{"formula": "β-Si₃N₄(0001) terminated with 6.0 NH₂/nm² and 6.0 NH/nm²", "case": "etch step (*N)2(*NH)SiF + HF(g) → (*N)(*NH)SiF2 + *NH (HF breaking the Si-N back bond (to *N)), 1.50 nm² cell", "xc": "r2SCAN+rVV10", "zero-point correction to the activation barrier (from the adsorbed state) [eV]": 0.05, "zero-point correction to the transition-state energy (relative to the separated reactants) [eV]": 0.10, "zero-point correction to the adsorption energy before reaction [eV]": 0.05, "zero-point correction to the reaction energy (from the separated reactants to the product) [eV]": 0.12}
{"formula": "hydroxylated α-cristobalite SiO₂(101) (single silanols, 4.9 OH/nm²)", "case": "reaction O-Sn(iPr)(NMe2)2* + NH3 → O-Sn(iPr)(NH2)(NMe2)* + HNMe2 (co-reactant's ligand exchange; following O-H* + Sn(iPr)(NMe2)3 → O-Sn(iPr)(NMe2)2* + HNMe2; the grafted Sn is bonded to one O of the surface), 1.63 nm² cell", "xc": "r2SCAN+rVV10", "remark": "the saddle covers only part of the step", "zero-point correction to the activation barrier (from the adsorbed state) [eV]": -0.04, "zero-point correction to the transition-state energy (relative to the separated reactants) [eV]": 0.06}
{"formula": "hydroxylated monoclinic ZrO2(-111), with 4.5 bridging OH per nm²", "case": "reaction O-H* + O-Zr(NEt2)3* → (O)2Zr(NEt2)2* + HNEt2 (later ligand exchange; following O-H* + Zr(NEt2)4 → O-Zr(NEt2)3* + HNEt2; the grafted Zr is bonded to two O of the surface), 1.33 nm² cell", "xc": "r2SCAN+rVV10", "zero-point correction to the activation barrier [eV]": -0.12}
{"formula": "(111) surface of silicon with every outermost atom terminated by a single hydrogen atom", "case": "etch step (*Si)GeH2(OH) + H(g) → *Si• + GeH3(OH)(g) (H• breaking the last Ge-Si back bond, from the Ge side), 1.15 nm² cell", "xc": "r2SCAN+rVV10", "zero-point correction to the activation barrier (from the adsorbed state) [eV]": 0.01, "zero-point correction to the transition-state energy (relative to the separated reactants) [eV]": 0.04, "zero-point correction to the adsorption energy before reaction [eV]": 0.03, "zero-point correction to the reaction energy (from the separated reactants to the separated products) [eV]": 0.17}